Simulation summary

Q: What does DFT-r2SCAN give for InGa2Al3P3As3 (space group Cm) (remark: doubtful: it includes the strain energy of another functional's geometry)?
A: The energy of mixing from GaAlPAs and InAlPAs in the R3m structure is -2.205 meV/atom.